{"compound": "tetragonal Mg4YPt5", "space_group": "#123", "method": "MACE-MPA-0 (machine-learned potential)", "remark": "without LO-TO splitting", "top zone-centre optical mode [cm^-1]": 318}
{"compound": "monoclinic Sc5Co", "space_group": "#12", "method": "PET-OMat-S (machine-learned potential)", "remark": "without LO-TO splitting", "top zone-centre optical mode [cm^-1]": 235}
{"compound": "orthorhombic Sr3ZnIn", "space_group": "#63", "method": "PET-OMat-S (machine-learned potential)", "remark": "without LO-TO splitting", "top zone-centre optical mode [cm^-1]": 115}
{"compound": "hexagonal ScInS2", "space_group": "#194", "method": "DFT (PBEsol)", "remark": "without LO-TO splitting", "top zone-centre optical mode [cm^-1]": 360}
{"compound": "hexagonal BaAg2", "space_group": "#191", "method": "PET-MAD-S 1.6 (machine-learned potential)", "remark": "without LO-TO splitting", "top zone-centre optical mode [cm^-1]": 130}
{"compound": "orthorhombic Mg3Au2In", "space_group": "#26", "method": "PET-MAD-S 1.6 (machine-learned potential)", "remark": "without LO-TO splitting", "top zone-centre optical mode [cm^-1]": 274}
{"compound": "monoclinic Ti2Ru3Ni2Al3", "space_group": "#12", "method": "MACE-MPA-0 (machine-learned potential)", "remark": "without LO-TO splitting", "top zone-centre optical mode [cm^-1]": 321}
{"compound": "rhombohedral TlAsTe2", "space_group": "#160", "method": "PET-OMat-S (machine-learned potential)", "remark": "without LO-TO splitting", "top zone-centre optical mode [cm^-1]": 174}
{"compound": "hexagonal FrZnBi", "space_group": "#187", "method": "DFT (PBEsol)", "remark": "without LO-TO splitting", "top zone-centre optical mode [cm^-1]": 160}
{"compound": "orthorhombic TiNb3Ga2", "space_group": "#65", "method": "PET-OMAD-S (machine-learned potential)", "remark": "without LO-TO splitting", "top zone-centre optical mode [cm^-1]": 264}
{"compound": "CaScSb", "space_group": "I4/mmm", "method": "DFT (PBEsol)", "remark": "without LO-TO splitting", "top zone-centre optical mode [cm^-1]": 238}
{"compound": "tetragonal Zr2Ti2VN5", "space_group": "#107", "method": "PET-OMat-S (machine-learned potential)", "remark": "without LO-TO splitting", "top zone-centre optical mode [cm^-1]": 616}
{"compound": "LiSrZnF6", "space_group": "P312", "method": "DFT (PBEsol)", "remark": "without LO-TO splitting", "top zone-centre optical mode [cm^-1]": 450}
{"compound": "orthorhombic SrLaAuSTe2", "space_group": "#63", "method": "SevenNet-l3i5 (machine-learned potential)", "remark": "without LO-TO splitting", "top zone-centre optical mode [cm^-1]": 211}
{"compound": "cubic Ti2CrCo", "space_group": "#225", "method": "MACE-MPA-0 (machine-learned potential)", "remark": "without LO-TO splitting", "top zone-centre optical mode [cm^-1]": 261}
{"compound": "monoclinic Y3Au4Ga2", "space_group": "#12", "method": "MACE-MPA-0 (machine-learned potential)", "remark": "without LO-TO splitting", "top zone-centre optical mode [cm^-1]": 193}
{"compound": "tetragonal La2Ni2O5", "space_group": "#84", "method": "MACE-MPA-0 (machine-learned potential)", "remark": "without LO-TO splitting", "top zone-centre optical mode [cm^-1]": 533}
{"compound": "rhombohedral Fe2CoNi2", "space_group": "#166", "method": "EAM (force field)", "remark": "without LO-TO splitting", "top zone-centre optical mode [cm^-1]": 289}
{"compound": "tetragonal BeOsSi", "space_group": "#107", "method": "SG4", "remark": "without LO-TO splitting", "top zone-centre optical mode [cm^-1]": 585}
{"compound": "triclinic La3Pt3Ge", "space_group": "#2", "method": "MACE-MPA-0 (machine-learned potential)", "remark": "without LO-TO splitting", "top zone-centre optical mode [cm^-1]": 188}
{"compound": "hexagonal IrPd5", "space_group": "#187", "method": "PET-MAD-S 1.6 (machine-learned potential)", "remark": "without LO-TO splitting", "top zone-centre optical mode [cm^-1]": 217}
{"compound": "tetragonal HfPt8", "space_group": "#139", "method": "PET-MAD-S 1.6 (machine-learned potential)", "remark": "without LO-TO splitting", "top zone-centre optical mode [cm^-1]": 168}
{"compound": "orthorhombic TiCoGa2", "space_group": "#63", "method": "MACE-MPA-0 (machine-learned potential)", "remark": "without LO-TO splitting", "top zone-centre optical mode [cm^-1]": 255}
{"compound": "cubic SrLaAgIn", "space_group": "#216", "method": "SevenNet-l3i5 (machine-learned potential)", "remark": "without LO-TO splitting", "top zone-centre optical mode [cm^-1]": 103}